## alpha-IrSn4, Hf at infinite dilution
r2SCAN meta-GGA results
remark: it replaces Sn
solution energy referenced to the solute chemical potential at saturation: 0.96 eV
volume change: -3.7 Å³ per solute atom

## La3ZnAlS7 [P63], (10-10) surface, ending in half a plane of Zn over S
r2SCAN meta-GGA results
ESS − EV (filled surface states): 0.19 eV
mean tensile surface stress (τ11 + τ22)/2: 0.2 N/m

## Cu2CoF8 [P-1]
r²SCAN+U+rVV10 results
cell volume per atom: 12 A^3/atom

## ordered CdSe0.5S0.5 [P3m1, No. 156], hydrogen at an interstitial site (H_i)
r²SCAN+rVV10 with HSE06 band edges results
remark: further charges may be stable
transition level (+/-) above Ev: 1.68 eV
transition level (+/-) below Ec: 0.05 eV